Computed values

Hf4GeSi (space group I422), neutral Ge vacancy, 24-atom cell, from the pure elements / SCAN+rVV10 (remark: doubtful: it includes the strain energy of another functional's geometry) / ΔEf 3.90 eV
rhombohedral Ga₃Al₅P₂As₆ (space group R3m), neutral interstitial H, 48-atom cell, from the pure elements / r2SCAN / ΔEf 1.85 eV
orthorhombic PdAl₃ (space group Pnma), neutral vacancy on the Al sublattice (site 1 of 2), 32-atom cell, Pd-rich / MACE-MPA-0 (machine-learned potential) / ΔEf 0.48 eV
rhombohedral Zr₂Ti₂VC₅ (space group R3̄m), neutral vacancy on the vanadium sublattice, 40-atom cell, from the pure elements / HSE06 (remark: doubtful: it includes the strain energy of another functional's geometry) / ΔEf 7.56 eV
rhombohedral CsAcSSe (space group R3m), neutral interstitial H, 28-atom cell, from the pure elements / PBEsol / ΔEf 1.62 eV
Ba2AuO2Cl (space group R-3m), neutral O vacancy, 42-atom cell, from the pure elements / PBEsol / ΔEf 3.66 eV
trigonal Mg₃Y₃PdCuAl (space group P3), neutral Al on the Y site, 27-atom cell, from the pure elements / PET-OMat-S (machine-learned potential) / ΔEf 0.94 eV
monoclinic Sr₃MgCu₃ (space group P2₁/m), neutral vacancy on the Cu sublattice (9-fold site), 28-atom cell, from the pure elements / r2SCAN / ΔEf 0.07 eV
In2PAs (space group Pmm2), neutral In vacancy (site 3 of 5), 32-atom cell, from the pure elements / optB88-vdW (remark: doubtful: it includes the strain energy of another functional's geometry) / ΔEf 2.92 eV
trigonal BaInVF₆ (space group P3m1), neutral native Ba interstitial, 27-atom cell, from the pure elements / PBEsol / ΔEf -1.15 eV
tetragonal IrInO₄ (space group I4₁md), neutral Ir on the In site, 24-atom cell, from the pure elements / vdW-DF-cx / ΔEf 1.02 eV
triclinic Sn₄Ge₄SeTe₇ (space group P1), neutral Sn on the Te site (site 6 of 7), 32-atom cell, from the pure elements / LDA (remark: doubtful: it includes the strain energy of another functional's geometry) / ΔEf 1.43 eV
tetragonal Ba₂LaTi₂O₇ (space group I4/mmm), neutral vacancy on the Ti sublattice, 24-atom cell, from the pure elements / HSE06 (remark: doubtful: it includes the strain energy of another functional's geometry) / ΔEf 10.37 eV
triclinic Y₆As₂SbBi₃ (space group P1̄), neutral vacancy on the Y sublattice (next to 3 As and 3 Bi), 36-atom cell, from the pure elements / LDA (remark: doubtful: it includes the strain energy of another functional's geometry) / ΔEf 4.80 eV
BaOsFeO6 (space group P312), neutral Os interstitial, 27-atom cell, from the pure elements / r2SCAN (remark: doubtful: the reference from which the result counts may be unsound) / ΔEf 0.53 eV
Ga3AlNAs3 (space group Pmm2), neutral O interstitial, 32-atom cell, from the pure elements / r²SCAN+D3(BJ) / ΔEf -2.22 eV